Simulation summary

O vacancy with added H and F near the interface of amorphous HfO2 on amorphous InGaZn4O7, 0.6 Å into the amorphous InGaZn4O7 from interface 1
functional: HISS
remark: one site in one model; shallow levels aren't counted
q for E_VBM ≤ E_F ≤ E_CBM in a-InGaZn4O7: 2 e

aluminum substituting for zinc near the interface of amorphous Al2O3 on amorphous InGaZn4O7, 6.7 Å into the amorphous InGaZn4O7 from interface 1
functional: DFT (r2SCAN)
remark: one site in one model; shallow levels aren't counted
q for E_VBM ≤ E_F ≤ E_CBM in a-InGaZn4O7: 1 e